SnO2 (P42/mnm) with W on 2.08% of the Sn sites (5.7×10²⁰ cm⁻³), periodic array of neutral dopants, at the undoped r2SCAN lattice, no spin-orbit coupling
functional: r2SCAN
remark: not checked against measurements
calculated center of gravity of the majority-spin in-gap impurity band relative to the valence-band maximum: 1.52 eV
calculated lowest energy of the dopant-induced majority-spin band in the gap, referenced to the top of the valence band: 1.52 eV
calculated energy above Ev of the top of the majority-spin impurity band in the band gap: 1.53 eV
occupancy of the majority-spin in-gap impurity band: 100 %
percentage tungsten character of the dopant-induced in-gap band in the majority spin channel: 70 %
fraction of the majority-spin in-gap impurity band localized on the nearest neighbors of W: 8 %